First-principles data

PdCuBiS3 (P2_12_12_1) by r2SCAN meta-GGA -> quadrupole coupling size (Cu) 10.6 MHz, highest NQR line (Cu) 5.39 MHz
Zn2Cu2Ca3Si4 (Immm) by r2SCAN meta-GGA -> quadrupole coupling size (Zn) 7.44 MHz, highest NQR line (Zn) 2.22 MHz
ZnNi2Sr2 (C2/c) by r2SCAN meta-GGA -> quadrupole coupling size (Ni) 8.85 MHz, highest NQR line (Ni) 4.68 MHz, field gradient Vzz (Zn) -6.39 ×10²¹ V/m², field gradient's asymmetry (Zn) 0.14, quadrupole coupling size (Zn) 18.9 MHz, highest NQR line (Zn) 5.64 MHz
AuCuCs2Br2Cl4 (I4/mmm) by r²SCAN+rVV10 -> quadrupole coupling size (Cu) 27.4 MHz, highest NQR line (Cu) 13.7 MHz, field gradient Vzz (Br) 28.0 ×10²¹ V/m², field gradient's asymmetry (Br) 0.00, quadrupole coupling size (Br) 209 MHz, highest NQR line (Br) 105 MHz